[LDA] RbMgSb [P4/nmm]: electron effective mass = 0.27 m₀
[HSE06+D3] carbon bisulfide (CS2) [Pbcn], at 1.5 gigapascals: electron effective mass = 1.07 m₀
[GLLB-SC] chalcopyrite copper gallium ditelluride, under uniaxial strain of +3% in the [100] direction, other dimensions fixed: electron effective mass = 0.06 m₀
[LAK] In4GeP2Te [I-42m]: electron effective mass = 0.06 m₀
[HSE06] C6H12O6Re2S2 [P-1] (remark: doubtful): electron effective mass = 4.82 m₀
[r2SCAN] HgMgBeSe3 [Cm]: electron effective mass = 0.18 m₀
[r²SCAN+D4] C2H12Ga2N2 [P21/c]: electron effective mass = 1.15 m₀
[PBEsol] zirconium(IV) silicate (ZrSiO4) [Cmmm]: electron effective mass = 0.57 m₀